Simulation summary

When a Rh atom occupying a Ga lattice site in monoclinic gallium sesquioxide (Ga_oct site, q = 0) is calculated with HSE06, the shortest Rh–O distance around Rh (×4) is 2.02 Å, the force constant k of the Rh–O stretch (4 nearest O atoms) is 10.0 eV/Å², the d(Rh–O) for the 5th–6th nearest O atoms is 2.06 Å and the k<sub>stretch</sub>(Rh–O) for the 5th–6th nearest O is 7.6 eV/Å².